SrPb5Te6 in C2/m, +3% biaxial strain in the (001) plane; revPBE0; calculated bandgap energy: 2.00 eV